First-principles data

At the r²SCAN level, AgTaS3 [P21/m] shows a r²SCAN energy gap without spin-orbit interaction of 0.34 eV.
At the r²SCAN level, Cs2 O8 Pb1 Zr3 [R3m] shows a r²SCAN energy gap without spin-orbit interaction of 3.96 eV.
At the r²SCAN level, CH6BeCl3P [Pc] shows a r²SCAN energy gap without spin-orbit interaction of 5.88 eV.
At the r²SCAN level, Ga2 O7 Si2 [P21/c] shows a r²SCAN energy gap without spin-orbit interaction of 4.62 eV.